Calculations on Ir₃Si₄ (I4₁22, No. 98) with PBEsol yield a net magnetic moment μ of 0.00 μB/atom.
With HSEsol, we obtain for La₂Sm₂CdZnPdPtO₁₂ (P1̄, No. 2) (remark: 4f moments left out) a net magnetic moment μ of 0.00 μB/atom.
With r²SCAN+rVV10, we obtain for Ba₇CuBi₂ (Cmc2₁, No. 36) (remark: the magnetic order is undecided) a net magnetic moment μ of 0.08 μB/atom.
Calculations on BeAlSiAs₃ (C2, No. 5) with r2SCAN yield a net magnetic moment μ of 0.00 μB/atom.
Calculations on Ba2Ga2O5 (Imma) with r²SCAN+U yield a net magnetic moment μ of 0.00 μB/atom.
With vdW-DF-cx, we obtain for As₂S₃ (arsenious sulfide) (R3̄m, No. 166) a net magnetic moment μ of 0.00 μB/atom.
Calculations on Ru₂Ir₃Sb₅Te₅ (Pc, No. 7) with r²SCAN+rVV10 yield a net magnetic moment μ of 0.00 μB/atom.
With r²SCAN+rVV10, we obtain for Nb4Pt4In3Ga (I-42m) a net magnetic moment μ of 0.00 μB/atom.
With r2SCAN, we obtain for CaBiZnO₂(PO₄) (Pnma, No. 62) a net magnetic moment μ of 0.00 μB/atom.
With r2SCAN, we obtain for Gd₇Ti₅O₂₀ (Pmc2₁, No. 26) (remark: the magnetic order is undecided) a net magnetic moment μ of 0.00 μB/atom.
With r2SCAN, we obtain for Hf₃InN (Pm3̄m, No. 221) a net magnetic moment μ of 0.00 μB/atom.
Calculations on La₁₆AgIn₁₅O₄₈ (P1̄, No. 2) with r²SCANh yield a net magnetic moment μ of 0.00 μB/atom.